Simulation summary

compound & case & theory & remark & quadrupole coupling C_Q of ¹⁷O [MHz] \\
\hline
amorphous In-Ga-O with In:Ga = 2:1 & O atom (bonded to 2 In and 1 Ga at 1.92 to 2.18 Å), defect-free, quenched sample 4 & r2SCAN with semicore states & such values missed their lab check; a learned potential made the glass & 4.82 \\